Calculated properties

Calculations on the elementary step Si₃H₈* → SiH₃SiHSiH₃* + H* on the Si termination of Mo₃Si(110) at 7.4 nm⁻² Br precoverage (lateral cell area: 1.35 nm²) with rev-vdW-DF2 (remark: the saddle has no imaginary mode on a rigid slab) yield a Si-H distance in the transition state (breaking bond) of 2.48 Å, a net Bader charge on the adsorbate in the transition state of -0.37 e and a zero-point correction to the forward barrier of -0.02 eV.
With rev-vdW-DF2, we obtain for the step Si₂H₆* + Cl* → SiH₃SiH₂* + HCl* on Si-terminated NbSi₂(101̄2) at a pre-existing Cl coverage of 9.1 per nm² (lateral cell area: 1.53 nm²) (remark: the layer has a lower arrangement that the search missed; the barrier may be too high, as the path starts above the reactants' lowest state; the surface itself rearranges; the layer rearranges into a higher form than its reference, and a lower one may exist; the search may have missed a lower arrangement of the layer; may include a further rebuilding of the surface) a Si-H distance in the transition state (breaking bond) of 1.88 Å, a H-Cl distance in the transition state (forming bond) of 1.57 Å, a magnitude of the transition state's imaginary frequency (rigid slab) of 915 cm-1, a net Bader charge on the adsorbate in the transition state of -0.17 e and a zero-point correction to the forward barrier of -0.12 eV.
Calculations on loss of one H from SiHOC(CF₃)(CHC(CF₃)(O))* to form SiOC(CF₃)(CHC(CF₃)(O))* and H* on copper (111) with rev-vdW-DF2 (remark: a lower path, on which other bonds change too, may exist) yield a Si-H distance in the transition state (breaking bond) of 1.91 Å, a magnitude of the transition state's imaginary frequency (rigid slab) of 423 cm-1, a net Bader charge on the adsorbate in the transition state of -0.70 e and a zero-point correction to the forward barrier of -0.09 eV.
Calculations on the reaction SiHCl3* → SiCl3* + H* on Si-terminated CoSi2(111) precovered with 1.3 iPr-amd per nm² (1.49 nm² cell, iPr-amd: N,N'-diisopropylacetamidinate) with rev-vdW-DF2 yield a Si-H distance in the transition state (breaking bond) of 1.69 Å, a magnitude of the transition state's imaginary frequency (rigid slab) of 586 cm-1, a net Bader charge on the adsorbate in the transition state of -0.41 e and a zero-point correction to the forward barrier of -0.13 eV.
With rev-vdW-DF2, we obtain for SiH(CH₃)₃(ads) → Si(CH₃)₃(ads) + H(ads) on Ir(111) at a Cl precoverage of 7.8 nm⁻² (lateral cell area: 1.03 nm²) (remark: the search may have missed a lower arrangement of the layer) a Si-H distance in the transition state (breaking bond) of 1.85 Å, a magnitude of the transition state's imaginary frequency (rigid slab) of 43 cm-1, a net Bader charge on the adsorbate in the transition state of 0.36 e and a zero-point correction to the forward barrier of 0.01 eV.
With rev-vdW-DF2, we obtain for SiH₄* → SiH₃* + H* on O-precovered, Si-terminated tetragonal WSi₂(112) (14.5 O/nm²) (lateral cell area: 1.24 nm²) (remark: the layer has a lower arrangement that the search missed; the barrier may be too high, as the path starts above the reactants' lowest state; the surface itself rearranges; the layer rearranges into a higher form than its reference, and a lower one may exist; may include a further rebuilding of the surface) a Si-H distance in the transition state (breaking bond) of 1.72 Å, a magnitude of the transition state's imaginary frequency (rigid slab) of 159 cm-1, a net Bader charge on the adsorbate in the transition state of -0.17 e and a zero-point correction to the forward barrier of -0.04 eV.